| formula | symmetry | system | theory | result |
|---|---|---|---|---|
| Cd$_{3}$Y$_{4}$Fe$_{2}$ | P2/m, no. 10 | same cell size and shape as Mg$_{3}$Y$_{4}$Fe$_{2}$ | r²SCAN | average nearest-neighbor distance 2.811 Å; average Cd-site bond length (first coordination sphere) 3.468 Å |
| Hf5N4 | I4/m | -3.6% biaxial strain in the (110) plane, other dimensions held | r²SCAN | average nearest-neighbor distance 2.165 Å; shortest N–X distance (X in the first shell) 2.145 Å; maximum first-shell bond length around nitrogen 2.248 Å |